We ran rev-vdW-DF2 on out-diffusion of oxygen at the (100) face of copper (O coverage 5.1 nm⁻² (3 per cell), least strongly bound atom, lowest-energy site at depth 2.15–4.3 Å → lowest-energy subsurface site at depth ≤ 2.15 Å, others stay on the surface) (remark: not checked against measurements; not the effective barrier, as the route passes a lower minimum that would trap the atom) and found that its energy of the saddle point relative to the starting site (without zero-point energy) is 0.29 eV. When outward diffusion of F at the Mo/Si-terminated tetragonal MoSi2(110) surface (1.9 F atoms/nm², from its most stable site 2.15 to 4.3 Å deep to that on the surface) is calculated with rev-vdW-DF2 (remark: not checked against measurements; metastable, as a structure with a displaced host atom lies over 1 eV lower; the saddle leads to a state with a displaced host atom; not the effective barrier, as the route passes a lower minimum that would trap the atom), the energy of the saddle point relative to the starting site (without zero-point energy) is 0.01 eV. We ran rev-vdW-DF2 on B out-diffusion at Si-terminated NiSi2(111) (2.0 B/nm², most stable site at 2.58–5.16 Å depth → most stable site at depth ≤ 2.58 Å) (remark: not checked against measurements; the saddle leads to a state with a displaced host atom; not the effective barrier, as the route passes a lower minimum that would trap the atom) and found that its energy of the saddle point relative to the starting site (without zero-point energy) is 0.19 eV. We ran r²SCAN+rVV10 on rescaled rev-vdW-DF2 geometries on F out-diffusion at the Ru/Si-terminated CsCl-type RuSi(110) surface (the most weakly bound atom of an adsorbed layer of 5.5 F atoms/nm² (4 per cell), with the others left on the surface, from its most stable site 2.15 to 4.3 Å deep to that on the surface) (remark: not checked against measurements; a host atom moved far off its site; metastable, as a structure with a displaced host atom lies lower; a lower route may have been missed; the saddle leads to a state with a displaced host atom; the saddle leads to a state with another adatom moved; not the effective barrier, as the route passes a lower minimum that would trap the atom) and found that its energy of the saddle point relative to the starting site (without zero-point energy) is 0.31 eV. When inward diffusion of N at the Mo(110) surface (the most weakly bound atom of an adsorbed layer of 10.7 N atoms/nm² (6 per cell), with the others left on the surface, from its most stable site on the surface to that up to 2.15 Å deep) is calculated with r²SCAN+rVV10 on rescaled rev-vdW-DF2 geometries (remark: not checked against measurements; the saddle leads to a state with another adatom moved; not the effective barrier, as the route passes a lower minimum that would trap the atom), the energy of the saddle point relative to the starting site (without zero-point energy) is 1.47 eV. When out-diffusion of oxygen at the (100) face of palladium (1.6 O/nm², most stable site at 2.15–4.3 Å depth → most stable site at depth ≤ 2.15 Å) is calculated with rev-vdW-DF2 (remark: not checked against measurements; not the effective barrier, as the route passes a lower minimum that would trap the atom), the energy of the saddle point relative to the starting site (without zero-point energy) is 0.79 eV. When outward diffusion of F at the Ru(0001) surface (the most weakly bound atom of an adsorbed layer of 5.2 F atoms/nm² (3 per cell), with the others left on the surface, from its most stable site 2.15 to 4.3 Å deep to that on the surface) is calculated with rev-vdW-DF2 (remark: not checked against measurements; metastable, as a structure with a displaced host atom lies lower; the saddle leads to a state with a displaced host atom; the saddle leads to a state with another adatom moved; not the effective barrier, as the route passes a lower minimum that would trap the atom), the energy of the saddle point relative to the starting site (without zero-point energy) is 1.48 eV. We ran RPBE on rescaled rev-vdW-DF2 geometries on near-surface diffusion of F away from the bulk in Co/Si-terminated CoSi2(110) (least tightly bound of 4 adsorbed F per cell (4.9 per nm²), returning to its most stable surface site from its most stable site up to 2.15 Å below, with the others kept on the surface) (remark: not checked against measurements; metastable, as a structure with a displaced host atom lies over 1 eV lower; not the effective barrier, as the route passes a lower minimum that would trap the atom) and found that its energy of the saddle point relative to the starting site (without zero-point energy) is 0.48 eV.